DFT results

ErHCl [R-3m], free-standing 2D crystal, 1L nanosheet by rVV10 -> work function 4.5 eV
cobalt zirconium silicide (Co2ZrSi2) [I4/mmm], Pb(Si), sublattice concentration 1/10 by r²SCAN-L -> density of states within about 0.4 eV of the Fermi level 0.620 states/eV per atom
Ti2Co intermetallic [I4/mcm], (100) slab, 5.8 Å thick by r²SCAN -> work function 3.1 eV
hafnium germanide (Hf5Ge3) [P63/mcm], W(Ge), sublattice concentration 1/12 by r²SCAN (remark: doubtful) -> substitution energy 2.8 eV
Rh4Sn5 intermetallic [Fmmm], neutral Sn(Rh) (site 3 of 3), supercell of 36 atoms, under rhodium-rich conditions by r²SCAN -> defect formation energy 2.9 eV
cubic zirconium vanadate [Pa-3], H(O) (next to 1 V), sublattice concentration 1/28 by PBEsol+DMFT -> largest lasting moment of a d shell in the paramagnet 0.957 μB, largest instantaneous moment of a d shell 1.654 μB
La9ScSn2 intermetallic [P4/mmm], neutral v(La) (site 4 of 4), 24-site supercell, all Δμ = 0 relative to the elemental phases by LDA (remark: doubtful: it includes the strain energy of another functional's geometry) -> defect formation energy 1.8 eV
MnTe2S6 [C2/m], neutral v(S) (next to 1 Mn), supercell size: 27 atoms by rVV10 -> net spin moment of the cell 9 μB, largest spin moment on one atom 2.949 μB
GeSi2 [P63/mmc] by HSE12 -> computed widest gap near the Fermi level 0.968 eV, computed gap between filled and empty levels 0.968 eV
Y4IrTe3 [Cmmm], La substituting for Y (next to 2 Ir and 4 Te), 1 in 16 by r²SCAN -> density of states within about 0.4 eV of the Fermi level 0.588 states/eV per atom
Mg2Pd3Cu3 intermetallic [Pmmm], neutral v(Cu) (next to 4 Cu, 4 Mg and 4 Pd), 32-site supercell, all Δμ = 0 relative to the elemental phases by r²SCAN -> defect formation energy 0.9 eV
yttrium tungsten sulfide (Y5W2S12) [C2/m] by GGA-PBEsol -> energy of formation -1.6 eV/atom
NbVMo2 intermetallic [Fm-3m] by r²SCAN -> lattice constant a 6.282 Å
lanthanum iridium germanide (LaIr4Ge6) [I-42m] by GGA-PBEsol -> volume 18 Å³/atom
magnesium zinc sulfide (MgZn2S3) [Cm], In(Zn), sublattice concentration 1/10 by LDA -> computed widest gap near the Fermi level 1.720 eV, computed gap between filled and empty levels 0.000 eV
HfTiGe [I4/mmm], (001) surface, 22.1 Å film by r²SCAN+SOC -> work function 3.3 eV
barium hafnium manganese oxide (Ba3Hf2MnO9) [P-3m1] by r²SCAN -> computed band gap 2.4 eV
Cd3HgS2Te2 [P3m1], (11-20) slab, 4.4 Å thick by AM05 -> ionization energy 5.6 eV
calcium hydride iodide (CaHI), Sr(Ca) in a sheet, Sr doping level: 12.5% by HSE -> electron affinity 2.4 eV
Zn7SeTe6 [R3m], As(Te) (site 4 of 6), sublattice concentration 1/18 by r²SCAN -> computed widest gap near the Fermi level 1.079 eV, computed gap between filled and empty levels 0.000 eV
Sn2GeSi2 [P-1], In substituting for Ge, 1 in 6 by HSE (remark: doubtful: the k-points may have missed a band edge, or a crossing of bands) -> computed widest gap near the Fermi level 0.267 eV
ruthenium tin selenide (RuSnSe) [P21/c], (001) slab, 8.8 Å thick by GGA-PBEsol -> surface energy 0.9 J/m2
cobalt technetium chloride (CoTcCl6) [P-31m], neutral H(i), supercell size: 24 atoms by TPSSh -> largest spin moment on one atom 2.533 μB
Ti7WC6N2 [Pm], Hf(Ti) (site 1 of 7), sublattice concentration 1/14 by GGA-PBEsol -> substitution energy 0.3 eV
InAuNiSn intermetallic [C2/m] by MACE-MPA-0 (machine-learned potential) -> bulk modulus 84 GPa
tricopper silicide (Cu3Si) [P63/mmc], (0001) slab, 8.1 Å thick by GGA-PBEsol -> computed band gap 0.0 eV
Ga7PAs2Sb4 [Imm2], neutral v(Sb) (site 1 of 4), supercell size: 28 atoms by r²SCAN -> computed gap between filled and empty levels 0.000 eV
magnesium nickel oxide (Mg3NiO4) [Cmmm] by r²SCANh -> computed band gap 4.4 eV
Mn3Rh intermetallic [Pm-3m] by HSE -> density of states within about 0.2 eV of the Fermi level 0.614 states/eV per atom, mean Fermi velocity 6.056 10⁵ m/s
hafnium tungsten iridium oxide (Hf2WIrO8) [Cmmm], neutral v(O) (next to 2 Hf and 1 Ir), supercell size: 24 atoms by PBEsol+SOC -> net spin moment of the cell 0.079 μB, largest spin moment on one atom 0.046 μB
yttrium nickel titanium germanide (Y2Ni3TiGe4) [C222], Ga(Ge) (site 1 of 3), sublattice concentration 1/12 by HISS -> density of states within about 0.4 eV of the Fermi level 0.295 states/eV per atom
LaPtGa3 [Fmm2] by WC -> density of states within about 0.4 eV of the Fermi level 0.462 states/eV per atom